TaNbCSe2 (No. 8) was studied in LDA (remark: doubtful: it includes the strain energy of another functional's geometry), where its ΔH_mix relative to Nb2CSe2 (R-3m) and Ta2CSe2 (R-3m) equals -2.677 meV per atom.